Zn₅S₃Se₂ (R3m, rhombohedral), phosphorus incorporated on the sulfur sublattice (P_S) (site 2 of 3), dopant: P, 16.7% by r²SCAN => unit cell dimension a 3.871 angstrom, unit-cell parameter c 48.15 angstrom, mean distance between the dopant and its 4 nearest neighbours 2.369 angstrom, relative change in volume per atom 0.169 %
InGa₅S₆ (P3m1, trigonal), lead incorporated on the indium sublattice (Pb_In), site fraction 1/4 by HSE06+D3(BJ) (remark: doubtful) => computed widest gap in the density of states around EF 0.707 eV, net spin magnetisation per cell 0.500 μ_B, largest atomic spin magnetic moment 0.118 μ_B
(11-20)-oriented BaOsF₆ surface (R-3, rhombohedral), 7.5 Å thick layer by PBEsol => largest atomic spin magnetic moment 1.097 μ_B
MnCo₃Al₄ (P4/mmm, tetragonal), neutral vacant aluminum site (Va_Al) (14-fold site), 32-atom simulation cell, with respect to the elemental phases by MACE-MPA-0 (machine-learned potential) => formation enthalpy 2.83 eV
Mg₃Cd₃Se₂Te₄ (P3m1, trigonal), vanadium incorporated on the cadmium sublattice (site 1 of 3), site fraction 1/9 by HSE06 => computed widest gap in the density of states around EF 1.749 eV, computed occupied-unoccupied gap 1.749 eV, net spin magnetisation per cell 3 μ_B, largest atomic spin magnetic moment 2.597 μ_B
ScAlGa₂Nb₄O₁₆ (P1, triclinic) by MACE-MPA-0 (machine-learned potential) => modulus of rigidity (Hill average) 61.09 GPa, modulus of elasticity (Hill average) 164.0 GPa, ω_max(Γ) of the simulation cell 782.5 cm⁻¹, excess enthalpy over a mechanical mixture of P-1 ScGaNb₂O₈ and P-1 AlGaNb₂O₈ 5.348 meV atom⁻¹, isotropic Poisson ratio (VRH) 0.343, vL (polycrystal) 7.016 km/s
BaScCuTe3 (P21/m) by PBEsol => formation energy per atom -1.16 eV per atom
Zn4CdS3Se2 (Immm) by MACE-MPA-0 (machine-learned potential) => ω_max(Γ) of the simulation cell 272.4 cm⁻¹
HfZr₄MoN₆ (Pm, monoclinic), neutral vacant nitrogen site (Va_N) (next to 1 Hf and 5 Zr), 24-atom simulation cell, with respect to the elemental phases by MACE-MPA-0 (machine-learned potential) => formation enthalpy 2.85 eV
NiAgCu4 (P-3m1), (11-20) surface, 7.8 Å film by r²SCAN => magnetization M 0.07 Bohr magnetons per atom
(100)-oriented Ba₂CdP₂ surface (Cmc2₁, orthorhombic), 8.9 Å thick layer by vdW-DF-C09 => conduction band minimum below the vacuum level 2.19 eV
BaBiSb (C2/c, monoclinic) by rev-vdW-DF2 (remark: doubtful: it includes the strain energy of another functional's geometry) => excess enthalpy over a mechanical mixture of Fd-3m BaBi₂ and Fd-3m BaSb₂ 3.820 meV atom⁻¹